At the r²SCAN level, LaPd2Ga2 in P4/nmm shows a net spin moment of 0.00 μB/atom. At the r²SCAN+rVV10 level, MoO(SeO3)2 in P1 shows an E_f of -1.22 eV/atom. According to r²SCAN, averaged at 300 K, Li3CdZn2Sb3 in Imm2 has a mean hole effective mass mh* of 0.27 m0. According to optB86b-vdW, BiTi2NCl2 in P2/m has an E_f of -1.50 eV/atom. According to r²SCAN+rVV10, α-BaCu2S2 has a theoretical Kane energy EP of the lowest direct interband transition of 0.00 eV. At the r²SCAN+rVV10 level, LiBePdBr5 in P21/m shows a ρ of 4.32 g/cc, a ΔE vs. competing phases of 44 meV/atom and a cohesive energy of 3.14 eV/atom. At the HSE level, defect chalcopyrite HgGa2S4 shows a net spin moment of 0.00 μB/atom. According to r²SCAN, NaH in Fm-3m has a r2SCAN-calculated ε_inf of 2.88.